According to mBEEF, a neutral arsenic-on-phosphorus antisite defect in tetragonal In$_{4}$P$_{2}$AsSb (P$\bar{4}$m2, tetragonal) (32-atom cell, μ$_{i}$ = μ$_{i}$(pure element)) (remark: doubtful: it includes the strain energy of another functional's geometry) has a ΔE$_{f}$ of -0.1 eV. According to r²SCAN+SOC, a neutral ruthenium-on-lanthanum antisite defect in orthorhombic LaYRu$_{2}$Zn (Imm2, orthorhombic) (30-atom cell, μ$_{i}$ = μ$_{i}$(pure element)) (remark: doubtful: it includes the strain energy of another functional's geometry) has a ΔE$_{f}$ of 2.6 eV. At the PET-OMat-S (machine-learned potential) level, a neutral arsenic self-interstitial in trigonal Ga$_{9}$NAs$_{8}$ (P31m, trigonal) (36-atom cell, μ$_{i}$ = μ$_{i}$(pure element)) shows a ΔE$_{f}$ of 2.0 eV. At the r²SCAN+SOC level, a neutral indium-on-antimony antisite defect in monoclinic In$_{3}$AlAs$_{3}$Sb (Pm, monoclinic) (32-atom cell, μ$_{i}$ = μ$_{i}$(pure element)) (remark: doubtful: it includes the strain energy of another functional's geometry) shows a ΔE$_{f}$ of 1.6 eV.